First-principles data

α-cristobalite SiO2(101) with 4.9 single silanols per nm², band of the Si-O stretch of OH bonded to Si (mixed with the bend of OH bonded to Si; motion of the slab's own bonds; 5 modes per cell) at the reacting site before the step O-H* + InMe3 → O-InMe2* + CH4, 1.6 nm² cell by DFT-PBEsol (remark: not checked against measurements; rough, from few k-points) → infrared intensity (per cell, summed over both in-plane directions) 610 km/mol
amorphous HfO2 with 6.7 OH per nm², F atom (in CHF2; bonded to C, and to Hf of the surface) of reacted CF2 (turned into CHF2 (with H from the slab, on Hf and O)), coverage 0.84 per nm² by HSE06 ΔSCF on r²SCAN+rVV10 geometries (remark: its lab check passed, but had no case like this; one small patch, and a learned potential made the glass; other products may be lower) → core-level F 1s binding energy (from the vacuum level of the adsorbate-free surface, calibrated to one measured line) 690.89 eV